First-principles data

BN [F-43m], C on B's site next to Si on B's site, charge +1, spin 1/2, about Cs symmetry
functional: HSE06
remark: this charge is never the stable one
net spin on all the B atoms: 0.16 electrons
net spin on all the C atoms: 0.61 electrons
net spin on all the N atoms: 0.22 electrons
net spin on all the Si atoms: 0.01 electrons